formula, system, theory, remark, E_b for polarization reversal [meV per 8-atom cell]
1L-NbOI2 (NbOI2-type), "at +4% strain along the metal-oxygen chain axis with the other axis held, uniform polarization reversal at fixed lattice", r²SCAN+rVV10, not checked against measurements, 176.76